Computed values

PBEsol gives trigonal Ba2SrAs2 (P-3m1, trigonal) a ΔEf of -1.05 eV per atom.

PET-OMat-S (machine-learned potential) gives Zr2TiCo6Ge3 (Immm) a ΔEf of -0.45 eV per atom.

MACE-MPA-0 (machine-learned potential) gives rhombohedral LaIrH6 (R-3m, rhombohedral) a ΔEf of -0.58 eV per atom.

SevenNet-l3i5 (machine-learned potential) predicts that monoclinic Ag2B2Te3Se (C2, monoclinic) has a ΔEf of 0.10 eV per atom.

r2SCAN+SOC gives W2SiGe (P2/m) a ΔEf of 0.45 eV per atom.

r2SCAN+D3(BJ)-ATM gives trigonal CaTlO6Br (P312, trigonal) a ΔEf of -0.72 eV per atom.

BLYP gives cubic Nb6PdGa (Pm-3, cubic) (remark: doubtful: it includes the strain energy of another functional's geometry) a ΔEf of -0.09 eV per atom.

PET-MAD-S 1.6 (machine-learned potential) gives K2TeBr4 (I4/mmm) a ΔEf of -1.40 eV per atom.

PET-OMat-S (machine-learned potential) gives orthorhombic TiVB4 (Immm, orthorhombic) a ΔEf of -0.89 eV per atom.

SCAN+rVV10 predicts that trigonal BaZn2Si2 (P-3m1, trigonal) (remark: doubtful: it includes the strain energy of another functional's geometry) has a ΔEf of -0.06 eV per atom.

r2SCAN-L gives tetragonal Re3Si4 (I4/mmm, tetragonal) a ΔEf of -0.15 eV per atom.

RPA@r2SCAN predicts that tetragonal TaNbRu (I4mm, tetragonal) has a ΔEf of -0.27 eV per atom.

MACE-MPA-0 (machine-learned potential) predicts that tetragonal ZrRu4Si3 (P4/mmm, tetragonal) has a ΔEf of -0.66 eV per atom.

rMS-RPBEl predicts that cubic Au2SnIn (Fm-3m, cubic) (remark: doubtful: it includes the strain energy of another functional's geometry) has a ΔEf of -0.06 eV per atom.

MS-B86bl predicts that HfCuP (P-6m2) has a ΔEf of -0.74 eV per atom.

TPSS predicts that tetragonal CoNiAg (I4mm, tetragonal) (remark: doubtful: it includes the strain energy of another functional's geometry) has a ΔEf of 0.25 eV per atom.

TM predicts that trigonal Hf2TaSe3Te3 (P3m1, trigonal) (remark: doubtful: it includes the strain energy of another functional's geometry) has a ΔEf of -0.91 eV per atom.

LDA gives trigonal Pb2TiS3Se3 (P3m1, trigonal) (remark: doubtful: it includes the strain energy of another functional's geometry) a ΔEf of -0.41 eV per atom.

SevenNet-0 (machine-learned potential) predicts that MgLaAg2Zn2 (P-3m1) has a ΔEf of -0.27 eV per atom.

PBEsol gives hexagonal AlTiSiN (P63mc, hexagonal) a ΔEf of -0.49 eV per atom.

optB86b-vdW gives IrW3O8 (Immm) (remark: doubtful: it includes the strain energy of another functional's geometry) a ΔEf of -1.77 eV per atom.

r2SCAN+rVV10 gives hexagonal Y3CoAl3Si2 (P-62m, hexagonal) a ΔEf of -0.75 eV per atom.

HSE06 predicts that tetragonal ScZrRuCu (P4mm, tetragonal) (remark: doubtful: it includes the strain energy of another functional's geometry) has a ΔEf of -0.52 eV per atom.

SG4 gives Sr2AgAl (P4/mmm) a ΔEf of -0.11 eV per atom.